According to LDA, CaS3 (space group Aea2) (-1.5% biaxial strain in the (001) plane) has a volume of 20 Å³/atom.
At the r2SCANh+SOC level, Cs2SiGeH6 (space group Pm, no. 6) (same cell size and shape as Rb2SiGeH6) shows a computed band gap of 2.6 eV.
According to PBEsol, Cs2RbK3TeS2Se3 (space group P1, no. 1) has a formation energy of -0.9 eV/atom.
According to PBEsol, MgB2SeS3 (space group Cm, no. 8) has a longitudinal speed of sound in a polycrystal of 4.799 km/s, a transverse speed of sound in a polycrystal of 2.761 km/s and an elastic Debye temperature of 351.4 K.
At the PET-OMat-S (machine-learned potential) level, Hf2WPd (space group P4/mmm, no. 123) (under uniaxial strain of +4.5% in the [110] direction, other dimensions fixed) (remark: without LO-TO splitting) shows a highest zone-center phonon frequency of 161 cm-1.
At the PET-OMAD-S (machine-learned potential) level, CuAl3 (space group Pm-3n, no. 223) shows a longitudinal speed of sound in a polycrystal of 5.254 km/s, a transverse speed of sound in a polycrystal of 2.146 km/s and an elastic Debye temperature of 293.1 K.
According to PBEsol, Pb3CdS2Se2 (space group R3m) (-1.5% uniaxial strain along [11-20]) has a lowest optical phonon at the zone centre (negative if imaginary) of 40.21 cm⁻¹.
At the HSEsol level, SnCo3Ge2 (space group P6/mmm, no. 191) shows a lowest optical phonon at the zone centre (negative if imaginary) of 104.3 cm⁻¹.
At the RS-DDH level, strontium pyrotantalate (space group Cmcm, no. 63) (applied [100]–[001] shear of +2.25%) shows a computed band gap of 5.2 eV. In experiments on unstrained Sr2Ta2O7 (Cmcm), the band gap is 4.6 eV (powder).
At the HSE06 level, CsCo2P2 (space group I4/mmm, no. 139) (under uniaxial strain of +1.6% in the [001] direction, other dimensions fixed) shows a density of states within about 0.2 eV of the Fermi level of 0.191 states/eV per atom, an energy relative to the unstrained cell of 1.305 meV/atom and a uniaxial stress, positive in tension of 1.334 GPa.
According to PBEsol, Be2Zr (space group P6/mmm, no. 191) has a volume of 13 Å³/atom.
At the vdW-DF2 level, BaScCuTe3 (space group Cmcm) shows a hole mass (harmonic mean over directions) of 0.280 m_e.
At the PBEsol level, In7P2As2Sb3 (space group I-4m2, no. 119) (remark: without LO-TO splitting) shows a highest zone-center phonon frequency of 289 cm-1.
According to LDA, Pd2AgAu (space group P2/m, no. 10) has a transverse speed of sound in a polycrystal of 2.020 km/s and an elastic Debye temperature of 273.9 K.
At the BEEF-vdW level, Ti2HgI2Br2 (space group C2/m, no. 12) (remark: doubtful: it relaxed to a cell whose proportions differ from the given one's by over 8%) shows a mean electron effective mass of 1.54 m_e.
At the HISS level, MgPt2Ga (space group I4/mmm, no. 139) shows a density of states within about 0.2 eV of the Fermi level of 0.160 states/eV per atom and a mean Fermi velocity of 13.91 10⁵ m/s.